First-principles data

Within r2SCAN+rVV10, an F atom (bonded to Ti; accepting an H bond from O; one of 3 alike) of intact adsorbed TiF4 on amorphous HfO₂ surface with OH at an areal density of 6.7 nm⁻² (coverage 0.84 per nm²) (remark: one small patch, and a learned potential made the glass; partly dissociated, with a bond stretched by over 18%; a bond of the surface opens) is found to have a F–Ti bond length of 1.83 Å, a H-bond distance as acceptor, measured to the H on the donor O of 1.74 Å and a perpendicular height above the outermost heavy atom of the adsorbate-free substrate of 0.2 Å.